Computed values

| formula | symmetry | functional | cell volume per atom [A^3/atom] |
|---|---|---|---|
| Al2MnTi | P4/mmm | r2SCAN meta-GGA | 14.9 |
| C15H12BrN3O | P-1 | r2SCAN+rVV10 | 9.8 |
| TcCu2CsCl8 | C2/m | r2SCAN+U+rVV10 | 25.7 |
| YSmS2Br2 | Pmm2 | r2SCAN+rVV10 | 29.8 |
| In2PdNi | Fm-3m | r2SCAN meta-GGA | 16.4 |
| CuAuGe | P4/nmm | r2SCAN meta-GGA | 16.0 |
| ZnAgLa2 | P4/mmm | r2SCAN meta-GGA | 27.1 |
| TaFeO4 | Cmmm | r2SCAN+U | 11.2 |
| Cs2Br3Cl6 | C2/c | r2SCAN+rVV10 | 33.1 |
| AcMo2O7F | P2/c | r2SCAN meta-GGA | 17.6 |
| Ir2HfScLa | I-4m2 | r2SCAN meta-GGA | 22.2 |
| Ta5Te8 | C2/m | r2SCAN+rVV10 | 25.6 |